Computed values

PBEsol on r2SCAN geometries predicts that Re migration by the vacancy mechanism in RuAl (Pm-3m) (starting from Re on Ru's site and a vacancy of Ru, whose lowest pair has Re moved to Al's site) (remark: not checked against measurements; an upper bound; activation energies built on it missed their lab check) has a migration energy for three-dimensional diffusion of 2.38 eV and a maximum saddle-point energy of the dopant-moving jumps, with the lowest dopant–vacancy pair as zero of 2.18 eV.